Simulation summary

Task: estimate the LAK on r2SCAN geometries result for an O atom (bonded to 2 In and 2 Zn; 3.59 Å from the defect) (the lower in coupling of 2 such) at interstitial H (charge -1; as a hydroxyl; nearest metals Zn at 2.3 Å, Zn at 2.4 Å, Zn at 2.5 Å, In at 2.5 Å and Zn at 2.8 Å) in a-In–Ga–Zn–O with cation ratio In:Ga:Zn = 5:1:6 (remark: such values missed their lab check; a learned potential made the glass; it may ionize in a larger cell; metals trap two of the electrons, and in HSE06 such forms are almost never as stable as charge +1; the sign means little, as η is near 1).
Answer: ¹⁷O quadrupole coupling C_Q (eQV_zz/h) -2.47 MHz

Task: estimate the DFT-PBEsol result for a substitutional Ta impurity at the Al site (Ta_{Al}) in alpha-Al2O3 (charge state 0, 2 unpaired spins) (remark: sensitive to a small gap between the defect's levels).
Answer: minimum principal value of the onsite force-constant tensor Φii of the tantalum atom 27.0 eV/Å², intermediate principal value of the onsite force-constant tensor Φii of the tantalum atom 31.9 eV/Å² and on-site spring constant k_max of tantalum in the direction of greatest stiffness 34.0 eV/Å²

Q: What does r2SCAN ΔSCF give for an O atom (neighbours Ga at 1.81 Å (which has 4 O), Ga at 1.83 Å (4 O), In at 2.26 Å (3 O); 2.77 Å from the defect) at an O vacancy with one H 2.5 Å away (charge -1; as H on metal; the missing O was bonded to 4 In; the metals nearest to the vacant site are In at 1.9 Å, In at 2.0 Å, In at 2.5 Å, In at 2.7 Å and Ga at 3.6 Å) in amorphous InGaZnO4 of low density (5.53 g/cm³) (remark: not checked against measurements; a learned potential made the glass; metals trap two of the electrons, and in HSE06 such forms are almost never as stable as charge +1; includes a lasting rearrangement of the glass; without the cell's charged background, about 0.2 eV higher per unit of positive charge)?
A: The ΔEB(O 1s) with respect to the pristine-film O average is 0.12 eV.

Q: What does rev-vdW-DF2 give for the reaction Al(CH3CH(CH2)CH3)2(EtCp)* → Al(CH3CH(CH2)CH3)2* + (EtCp)* on Al-terminated Ni2Al3(10-11) (remark: this method missed its lab check; an adsorbate's ring lies on the surface, and has nearly left its metal)?
A: The intrinsic activation energy of the surface step, from the adsorbed reactant is 0.14 eV.

Task: estimate the rev-vdW-DF2 result for the reaction Ir(EtCp)* + O* → Ir* + cyclo[C(CH2CH3)(O)CHCHCHCH]* on Ir(100) (remark: this method puts whole depositions too far uphill).
Answer: reaction energy for separately adsorbed reactants and products 0.67 eV

Q: What does r2SCAN+rVV10 give for lanthanum-doped ZrO2 in the polar Pca2_1 phase, La on 6.25% of cation sites with compensating V_O on 1.56% of O sites ((111) film with εxx = εyy = -1% in the film plane, one Zr30La2O63 SQS supercell, all polar units switched together via the tetragonal phase) (remark: this method missed its lab check; real films switch at far lower fields)?
A: The intrinsic coercive field from max. dE/dP along the path, forward switching is 8.7 MV/cm and the backward-switching intrinsic Ec, from the steepest gradient of the energy–polarization path is 2.8 MV/cm.

Q: What does r2SCAN+rVV10//rev-vdW-DF2 give for RuF5 adsorbed on B-precovered Ru(0001) with 23.6 B atoms per nm² (lateral cell area: 1.02 nm²) (remark: the same calculation in rev-vdW-DF2 missed its lab check on clean surfaces; the surface itself rearranges; the layer rearranges into a higher form than its reference, and a lower one may exist; an adsorbed state may be short-lived; it may split as it lands; the layer has a lower arrangement that the search missed; the search may have missed a lower arrangement of the layer)?
A: The Ead (negative = bound) is -5.48 eV and the coverage-induced change in adsorption energy from the clean surface (positive if weaker) is -0.57 eV.

Q: What does r2SCAN on HSE06 geometries give for a missing O atom next to a substitutional Sr impurity at the Hf site (V_{O}–Sr_{Hf}) in monoclinic HfO2 (space group P2_1/c) (charge +1, spin 1/2, on the O site with 3 Hf at a mean 2.08 Å, about C1 symmetry, nucleus: O with 3 Hf at 2.04 to 2.20 Å, 2.97 Å from the atom with the most spin) (remark: this charge is never the stable one)?
A: The oxygen-17 quadrupole coupling constant (QCC) is 1.17 MHz and the spin-up minus spin-down electron count in the atom's Voronoi cell is 0.025 electrons.

Q: What does DFT-HSE06 give for Si on C's site near the interface of nitrided SiO2 on the polar faces of 4H-SiC (0.7 Å into the 4H-SiC from interface 1, the Si face, (0001), of 4H-SiC against nitrided SiO2, at a site bonded to 4 Si) (remark: one site in one model; its rebonding leaves an atom further out short of a bond)?
A: The net spin polarization N↑ − N↓ in charge state +3 is 1 μ_B, the Si–N bond length, the shortest bond of the Si atom, in charge state +3 is 1.734 Å, the IAO charge of the Si atom, charge state +3 is 0.88 e and the Hirshfeld spin moment of the Si atom carrying the most spin, charge state +3 is 0.26 μ_B.

Q: What does HSE06 ΔSCF on r2SCAN+rVV10 geometries give for a C atom (in C2H6GaO; bonded to 3 H and C) of the adsorbed product of the step O-GaEt2* + H2O → O-GaEt(OH)* + C2H6 (earlier: GaEt3 binds at O-H and loses Et as C2H6) on hydroxylated rutile SnO2(110) slab, 4.7 terminal OH and 4.7 μ-OH per nm² (coverage = 0.78/nm2) (remark: its lab check passed, but had no case like this; the product may have lower forms)?
A: The EB(C 1s) (adsorbate-free surface E_vac = 0, calibrated to one experimental line) is 289.82 eV.

Task: estimate the DFT-r2SCAN result for interstitial H near the SiO2/Si(111) interface (3.4 Å inside a-SiO2 from interface 1, coordinated by 1 O (q = +1) or 1 Si (q = -1)) (remark: one site in one model; includes a wider rearrangement of the stack; its rebonding leaves an atom further out short of a bond; the H stays a proton, with its electrons on the stack's own atoms; the same calculation in HSE06 missed its lab check).
Answer: effective electron correlation energy, U_eff, of the defect in charge state 0 -1.12 eV

Task: estimate the DD-r2SCAN result for a H interstitial defect next to a substitutional S impurity at the O site (H_{i}–S_{O}) in low quartz (SiO2) (total magnetic moment 0 μB for q = +1 and 1 μB for q = 0, metastable configuration at q = 0) (remark: a lower electronic state was found; one charge is never the lowest (negative U); such values missed their lab check).
Answer: structural relaxation energy of the q = +1 state from the atomic positions of the q = 0 state 4.72 eV and structural relaxation energy of the q = 0 state from the atomic positions of the q = +1 state 2.34 eV

Task: estimate the PBEsol + non-self-consistent spin-orbit coupling on rescaled r2SCAN geometries result for a free-standing [001] nanowire (d = 0.41 nm) of HfSi2 (space group Cmcm) (wire stoichiometry HfSi2, 3 atoms in the 1D unit cell) (remark: functionals differ widely on its moments).
Answer: electronic density of states at the Fermi energy, N(EF) 0.937 states/(eV atom)

Q: What does transition-state theory on PBEsol give for a single Cl adatom on Mo(100) (remark: the same calculation in r2SCAN+rVV10 missed its lab check on barriers)?
A: The Γ_hop per path in the easiest direction at 25 °C is 1.8e+10 s⁻¹ and the Γ_hop per path in the easiest direction at 100 °C is 4.8e+10 s⁻¹.

Task: estimate the DFT-r2SCAN result for a Ga atom (bonded to 4 O; 3.33 Å from the defect) at interstitial H (charge -1; as a hydroxyl; nearest metals Zn at 2.4 Å, Zn at 2.6 Å, Zn at 2.6 Å, Zn at 2.6 Å and Zn at 2.7 Å) in Ga-Zn-O in the amorphous phase (Ga:Zn at. ratio 1:2) (remark: such values missed their lab check; a learned potential made the glass; metals trap two of the electrons, and in HSE06 such forms are almost never as stable as charge +1; includes a lasting rearrangement of the glass).
Answer: ⁷¹Ga quadrupole coupling constant (C_Q) 11.8 MHz and asymmetry parameter η of the electric field gradient tensor 0.58

Q: What does harmonic transition-state theory on optB88-vdW//rev-vdW-DF2 give for the reaction Rh(C2H4)2(acac)* → Rh(C2H4)2* + acac* on Rh(111) precovered with 10.2 O per nm² (1.57 nm² cell, acac: acetylacetonate) (remark: the same calculation in rev-vdW-DF2 missed its lab check on clean surfaces' barriers; includes a transfer of charge that depends on the cell, and is probably overstated; may be too fast, as any rise to the separated fragments isn't counted)?
A: The log10 of the rate constant of the forward reaction in s⁻¹ at 200 °C is -4.0, the log10 of the rate constant of the forward reaction in s⁻¹ at 300 °C is -0.9 and the log10 of the rate constant of the forward reaction in s⁻¹ at 400 °C is 1.3.

Task: estimate the DLPNO-CCSD(T)/CBS//B3LYP-D4 plus ωB97M-V/SMD solvation result for Si–O bond cleavage in Si(OH)3-OH via acid hydrolysis with H3O⁺ in water (explicit solvation by 4 further H2O, 1 mol dm⁻³ etchant, by an associative mechanism) (remark: this method missed its lab check; probably too high, as the hydronium must stay beside the bond).
Answer: Gibbs energy change ΔG for forming the prereaction complex from the separated reactants at 25 °C 31.4 kJ/mol, free energy of the adduct intermediate relative to the isolated reactants at 25 °C 67.8 kJ/mol, free energy of the second transition state (Si–O bond breaking and 2 hydrogen transfers) with respect to the isolated reactants at 25 °C 75.8 kJ/mol and Gibbs free energy change from the separated reactants to the product complex at 25 °C 23.1 kJ/mol

Task: estimate the DFT-r2SCAN result for a Ga atom (bonded to 4 O; 3.44 Å from the defect) at an O vacancy holding one H (charge -1; as H on metal; the missing O was bonded to 2 In and 2 Ga; nearest metals In at 1.6 Å, In at 2.1 Å, Ga at 2.2 Å, Ga at 2.3 Å and Zn at 3.4 Å) in a-In–Ga–Zn–O with cation ratio In:Ga:Zn = 2:3:1 (remark: not checked against measurements; a learned potential made the glass; metals trap two of the electrons, and in HSE06 such forms are almost never as stable as charge +1; without the cell's charged background, about 0.2 eV higher per unit of positive charge; with the core hole its sign may differ).
Answer: Ga 1s BE shift (initial state only) vs. mean Ga BE of the defect-free film 0.20 eV and initial-state Ga 1s core-level binding energy shift relative to the same atom in the defect-free structure -0.04 eV

Task: estimate the ωB97M-V/C-PCM//B3LYP-D4 result for HF2⁻-induced Ge-H bond rupture in the GeH2(GeH3)-H germanium cluster, with NH4⁺, in water (3 more waters included explicitly, 1 mol dm⁻³ etchant with its components already associated, proceeds directly with no adduct) (remark: this method missed its lab check; ωB97M-V's barriers for Ge and SiGe are far above those from measured etch rates).
Answer: ΔG‡(25 °C, largest rise from reactants or any earlier minimum) 135.2 kJ/mol and log10(k_Eyring/s⁻¹) per bond at 25 °C with 1 mol/L pre-associated etchant -10.9

Q: What does HSE06 on r2SCAN geometries give for an O atom (bonded to 2 In and 2 Zn at 1.89 to 2.19 Å) in In-Zn-O in the amorphous phase (In:Zn at. ratio 1:3) (melt-quench model no. 6, without defects) (remark: such values missed their lab check; a learned potential made the glass)?
A: The ¹⁷O quadrupole coupling C_Q (eQV_zz/h) is 0.65 MHz.

Q: What does rev-vdW-DF2 give for Ag substituted for one Si atom 2.7 Å below the Si-terminated hexagonal MoSi2(10-11) surface (remark: this method missed its lab check on pure metals)?
A: The reaction energy ΔE for host + Ag(s) → Ag-substituted host + Si(s) is 2.22 eV and the seg. energy (ref. like site at depth 4.5 Å, negative favors this site) is -0.20 eV.

Q: What does DFT-r2SCAN give for an In atom (bonded to 5 O; 3.58 Å from the defect) at an O vacancy with one H 3.1 Å away (charge -1; as H on metal; the missing O was bonded to 3 In; the metals nearest to the vacant site are In at 1.5 Å, In at 2.1 Å, In at 2.4 Å, Zn at 2.4 Å and In at 3.6 Å) in In-Zn-O in the amorphous phase (In:Zn at. ratio 2:1) (remark: not checked against measurements; a learned potential made the glass; it may ionize in a larger cell; metals trap two of the electrons, and in HSE06 such forms are almost never as stable as charge +1; includes a lasting rearrangement of the glass; without the cell's charged background, about 0.2 eV higher per unit of positive charge; with the core hole its sign may differ)?
A: The In 1s BE shift (initial state only) vs. mean In BE of the defect-free film is 0.30 eV and the initial-state In 1s core-level binding energy shift relative to the same atom in the defect-free structure is 0.06 eV.

Q: What does DFT-PBEsol give for Pb at the coincidence interface of Cu(111) with N-terminated TiN(111) (one solute atom per 0.66 nm², matched at 4:3 surface cells, rotated by 30°, TiN strained by -2.4% and -2.4%) (remark: the same calculation in r2SCAN missed its lab check; an idealized interface, with no sites tried inside the TiN)?
A: The effect of solute on work of separation, per solute atom, Rice-Wang (positive = cohesion-enhancing, negative = embrittling), Cu-side fracture surface carrying the solute is -2.32 eV.

Q: What does RPBE//r2SCAN+rVV10 give for the reaction Zr(CH3COO)3* + F* + CH3COOH(g) → Zr(CH3COO)4* + HF(g) at a top Zr atom (originally bonded to 6 F) on β-ZrF4(100) (1.54 nm² cell) (remark: not checked against measurements; a state may be metastable)?
A: The reaction energy of the ligand's uptake is 1.77 eV.

Task: estimate the B3LYP-D4/C-PCM result for the third transition state in the aqueous cleavage of the Si-C bond of SiF3-C≡CH (a cluster model of a low-k film, as made or after a plasma) by water (3 further explicit waters, in pure water, associative path; at this point: Si-C breaks and 2 H transfers).
Answer: r(Si–C_leaving) 2.221 Å and magnitude of the imaginary frequency ν‡ 1055 cm^-1

Q: What does rev-vdW-DF2 give for gaseous In2(C4H11OSi)2(CH2SiMe3)4 in the saturated vapor over solid In2(C4H11OSi)2(CH2SiMe3)4 (C4H11OSi has SMILES C[Si](C)(C)C[O-], CH2SiMe3 has SMILES C[Si](C)(C)[CH2-]) (molecular crystal, space group P-1, 2 formula units per primitive cell, hypothetical packing copied from the Ga analogue) (remark: this method missed its lab check on differences between like compounds; melting and decomposition are ignored; this method overstates metal-organics' vapor pressures, on average over tenfold; a very soft mode may overstate the entropy and pressure; this functional's sublimation energies depend on the pseudopotentials)?
A: The mole fraction at T(P_vap = 1 Torr) is 1.

Task: estimate the DD-PBE0 on HSE06 geometries result for S on N's site next to Si on Al's site in wurtzite AlN (space group P63mc) (charge +1, spin 1/2, about Cs symmetry, nucleus: Al with 4 N at 1.88 to 1.91 Å, 3.17 Å from the atom with the most spin, mean of 2 alike) (remark: the isotropic part lacks core polarization).
Answer: isotropic ²⁷Al HFCC 19.1 MHz and axial part b of the aluminum-27 hyperfine interaction (A∥ = A_iso + 2b) 1.41 MHz

Q: What does DFT-r2SCAN give for an O atom (bonded to 3 In; 2.89 Å from the defect) at interstitial H (charge -1; as H on metal; nearest metals In at 1.8 Å, In at 2.6 Å, In at 2.9 Å, In at 3.0 Å and In at 3.1 Å) in amorphous In-Ga-Zn oxide (In:Ga:Zn = 10:1:1) (remark: not checked against measurements; a learned potential made the glass; the structure isn't a minimum in HSE06; usually not the lowest form at this charge; without the cell's charged background, about 0.2 eV higher per unit of positive charge; with the core hole its sign may differ)?
A: The O 1s BE shift (initial state only) vs. mean O BE of the defect-free film is -0.52 eV and the initial-state O 1s core-level binding energy shift relative to the same atom in the defect-free structure is 0.08 eV.

Task: estimate the harmonic transition-state theory on rev-vdW-DF2 result for the dissociation of Ni(CH2CHCH2)2* into Ni(CH2CHCH2)* and CH2CHCH2* on the Si-terminated NiSi2(111) slab precovered by CH2CHCH2 at 5.2 per nm² (lateral cell area: 1.15 nm²) (remark: this method missed its lab check on clean surfaces' barriers; the layer has a lower arrangement that the search missed; the layer rearranges into a higher form than its reference, and a lower one may exist; the search may have missed a lower arrangement of the layer; any barrier to entering the layer is left out; may be too fast, as any rise to the separated fragments isn't counted).
Answer: log10 of the reactive sticking probability at 300 °C, assuming no blocking by the layer -8.8

Task: estimate the r2SCAN molecular dynamics result for one impact of a neutral 25 eV Ar atom on Si(100)-(2×1) with 0.5 ML OH and 0.5 ML H, one of each on every dimer, OH on the same side of every dimer in the row (normally incident, aim offset 0.1 Å from the highest Si atom, line passing H (2.0 Å above the top) at 0.97 Å and O (1.5 Å above the top) at 0.73 Å, slab 0 K, depth origin at the host's highest atom, increasing downward, negative above) (remark: the total energy wasn't well conserved; one trajectory, not a mean).
Answer: instantaneous slab kinetic energy (t = 354.4 fs) 6.17 eV and instantaneous slab kinetic energy (t = 395.7 fs) 5.39 eV

Q: What does DFT-r2SCAN give for a substitutional Zn impurity at the C site (Zn_{C}) in WC (space group P-6m2) (remark: not checked against measurements)?
A: The dissolution energy of Zn with bulk Zn and diamond as reference states is 6.94 eV.

Q: What does DD-PBE0 on r2SCAN geometries give for an added cobalt atom in amorphous SiO2 of low density (q = 0, cell-to-cell mean) (remark: not checked against measurements; the glass is a bond-switching model; an electronic state is unsure)?
A: The diffusion barrier for 10 Å of travel starting at the global-minimum site is 0.73 eV.